a-C:H (36% H) containing one added Sn atom, in charge state +1, EF = (E_VBM + E_CBM)/2, averaged over the most favourable site per cell
functional: HSE06 on r2SCAN geometries
remark: not checked against measurements; the glass is a bond-switching model; charge or spin leaves the guest in some cells
solution energy relative to a free Sn atom: -0.09 eV